Computed values

Calculations on intermetallic ZrAgSn in I4/mmm with MACE-MPA-0 (machine-learned potential) yield a Hill-averaged shear modulus GH of 39.96 GPa, a Young's modulus (Voigt–Reuss–Hill average) of 106.3 GPa, an elastic stiffness c11 of 145.9 GPa, an elastic stiffness c12 of 95.93 GPa, an elastic stiffness c13 of 73.99 GPa and an elastic stiffness c33 of 161.3 GPa.

With PET-OMat-S (machine-learned potential), we obtain for intermetallic Ti3FeRh2 in P4/mmm a Hill-averaged shear modulus GH of 60.03 GPa, a Young's modulus (Voigt–Reuss–Hill average) of 162.1 GPa, an elastic stiffness c11 of 281.8 GPa, an elastic stiffness c12 of 114.9 GPa, an elastic stiffness c13 of 143.9 GPa and an elastic stiffness c33 of 250.0 GPa.

With PET-OMAD-S (machine-learned potential), we obtain for intermetallic Au2In2Sn in P-3m1 a Hill-averaged shear modulus GH of 6.01 GPa, a Young's modulus (Voigt–Reuss–Hill average) of 17.49 GPa, an elastic stiffness c11 of 83.50 GPa, an elastic stiffness c12 of 69.85 GPa, an elastic stiffness c13 of 54.91 GPa and an elastic stiffness c33 of 77.24 GPa.

With SevenNet-0 (machine-learned potential), we obtain for the scandium bismuth selenide Sc4Bi3Se in Pm-3m (Immm ordered phase, 50% dissimilar pairs) a Hill-averaged shear modulus GH of 22.83 GPa, a Young's modulus (Voigt–Reuss–Hill average) of 61.32 GPa, a highest Γ-point phonon frequency of the simulation cell of 180.8 cm-1, an energy relative to the ordered Cmmm structure of 57.45 meV atom⁻¹, an isotropic Poisson ratio (VRH) of 0.343 and a speed of sound (longitudinal, polycrystalline) of 3.660 km s⁻¹.

Calculations on BaIrRhP2 in I-4m2 with PET-OMat-S (machine-learned potential) yield a Hill-averaged shear modulus GH of 43.23 GPa, a Young's modulus (Voigt–Reuss–Hill average) of 111.2 GPa, an elastic stiffness c11 of 183.2 GPa, an elastic stiffness c12 of 70.83 GPa, an elastic stiffness c13 of 50.62 GPa and an elastic stiffness c33 of 106.3 GPa.

Calculations on intermetallic Co2PtPd in Pmmm with EAM (force field) yield a Hill-averaged shear modulus GH of 66.18 GPa, a Young's modulus (Voigt–Reuss–Hill average) of 180.6 GPa, an isotropic Poisson ratio (VRH) of 0.365, a speed of sound (longitudinal, polycrystalline) of 4.809 km s⁻¹, a vt (polycrystal) of 2.220 km s⁻¹ and a θD from elastic constants of 317.0 K.

With DFT (r2SCAN), we obtain for LaAsO4 (lanthanum arsenate) in I4_1/amd a Hill-averaged shear modulus GH of 37.17 GPa, a Young's modulus (Voigt–Reuss–Hill average) of 101.0 GPa, an elastic stiffness c11 of 204.1 GPa, an elastic stiffness c12 of 37.81 GPa and an elastic stiffness c13 of 86.90 GPa.

Calculations on Ga3Al3P4N2 in P3m1 with DFT-PBEsol yield a Hill-averaged shear modulus GH of 52.86 GPa, a Young's modulus (Voigt–Reuss–Hill average) of 135.5 GPa, an elastic stiffness c11 of 174.3 GPa, an elastic stiffness c12 of 67.81 GPa, an elastic stiffness c13 of 55.17 GPa and an elastic stiffness c33 of 229.4 GPa.

Calculations on intermetallic Cu5Al3 in P3m1 with DFT-PBEsol yield a Hill-averaged shear modulus GH of 41.74 GPa, a Young's modulus (Voigt–Reuss–Hill average) of 112.8 GPa, an elastic stiffness c11 of 172.9 GPa, an elastic stiffness c12 of 104.5 GPa, an elastic stiffness c13 of 89.49 GPa and an elastic stiffness c33 of 227.5 GPa.

With MACE-MPA-0 (machine-learned potential), we obtain for the sodium platinum oxide Na2Pt3O4 in Immm a Hill-averaged shear modulus GH of 26.55 GPa, a Young's modulus (Voigt–Reuss–Hill average) of 73.27 GPa, an isotropic Poisson ratio (VRH) of 0.380, a speed of sound (longitudinal, polycrystalline) of 3.698 km s⁻¹, a vt (polycrystal) of 1.627 km s⁻¹ and a θD from elastic constants of 233.8 K.

Calculations on TeAsBr in P3m1 with vdW-DF-cx yield a Hill-averaged shear modulus GH of 21.10 GPa, a Young's modulus (Voigt–Reuss–Hill average) of 53.13 GPa, an E − E(C2/m) of -38.72 meV atom⁻¹ and an isotropic Poisson ratio (VRH) of 0.259.

With MACE-MPA-0 (machine-learned potential), we obtain for TiMnCoPt in Pmmm a Hill-averaged shear modulus GH of 87.40 GPa, a Young's modulus (Voigt–Reuss–Hill average) of 225.7 GPa, an isotropic Poisson ratio (VRH) of 0.291, a speed of sound (longitudinal, polycrystalline) of 5.238 km s⁻¹, a vt (polycrystal) of 2.842 km s⁻¹ and a θD from elastic constants of 394.7 K.

Calculations on the strontium cadmium oxide Sr3CdO4 in Pm-3m with DFT (r2SCAN) yield a Hill-averaged shear modulus GH of 60.36 GPa, a Young's modulus (Voigt–Reuss–Hill average) of 151.1 GPa, an elastic stiffness c11 of 195.8 GPa, an elastic stiffness c12 of 54.22 GPa and an elastic stiffness c44 of 54.24 GPa.

Calculations on the lanthanum molybdenum oxide La6MoO12 in R-3 with PET-OMat-S (machine-learned potential) yield a Hill-averaged shear modulus GH of 53.57 GPa, a Young's modulus (Voigt–Reuss–Hill average) of 139.9 GPa, an elastic stiffness c11 of 192.3 GPa, an elastic stiffness c12 of 88.45 GPa, an elastic stiffness c13 of 80.10 GPa and an elastic stiffness c33 of 196.6 GPa.

Experiment gives SiC (α (6H), P63mc) a Young's modulus of 450 GPa. Experiment gives SiC (α, P63mc) a shear modulus of 178 GPa (ceramic, 298 K, sintered). Calculations on SiC (silicon carbide) in P3m1 with GFN1-xTB (tight binding) yield a Hill-averaged shear modulus GH of 127.2 GPa, a Young's modulus (Voigt–Reuss–Hill average) of 315.2 GPa, an elastic stiffness c11 of 386.4 GPa, an elastic stiffness c12 of 119.4 GPa, an elastic stiffness c13 of 87.88 GPa and an elastic stiffness c33 of 445.9 GPa.

With SevenNet-0+D3(BJ) (machine-learned potential), we obtain for Li2HgSiS2Se2 in Fmm2 a Hill-averaged shear modulus GH of 13.11 GPa, a Young's modulus (Voigt–Reuss–Hill average) of 35.09 GPa, an isotropic Poisson ratio (VRH) of 0.338, a speed of sound (longitudinal, polycrystalline) of 3.471 km s⁻¹, a vt (polycrystal) of 1.715 km s⁻¹ and a θD from elastic constants of 205.7 K.